Computed values

RbAu2PSe4 in I222; r²SCAN+SOC; hole effective mass (harmonic mean over directions): 0.861 m0
Hf3ZrN3 in R3m, (11-20) slab, 6.4 Å film; DFT-PBEsol; surface energy per unit area: 2.62 J m-2
Ta3W2Mo3 in Immm, (010) surface, 11.2 Å film; r²SCAN+SOC (remark: doubtful: it includes the strain energy of another functional's geometry); surface energy per unit area: 3.12 J m-2
H6AlO4Br in C2/c; DFT-r2SCAN; theoretical maximum bandgap in the neighbourhood of the Fermi energy: 5.476 eV; theoretical gap between the highest occupied and lowest unoccupied levels: 5.476 eV
MgPbF6 in R-3, (11-20) slab, 8.0 Å film; PET-OMat-S (machine-learned potential); surface energy per unit area: 0.66 J m-2
Al2S2Se in C2/m, two-dimensional crystal, 1 layer; DFT (LDA); theoretical electronic band gap: 2.39 eV
Ni6In2C in P4/mmm, Cl(C), 1 in 4; DFT-r2SCAN; cell parameter a: 3.845 Å; unit cell dimension c: 7.533 Å; ⟨d⟩ from the doped site to its 6 NNs: 2.312 Å; per-atom volume change ΔV/V0: 3.809 %
Ti2Si in I4/mcm, (100) surface, 9.1 Å film; HSE12s; mean density of states in a window of roughly ±0.2 eV centred on EF: 0.544 states/eV per atom